Compound, Space group, Case, Functional, Theoretical band gap Eg [eV]
MgHg2Zn3S6, P3m1, pressurized to 0.5 GPa, DD-RSH-CAM, 2.36
Cd3Ga2, P-3m1, -, WC, 0.00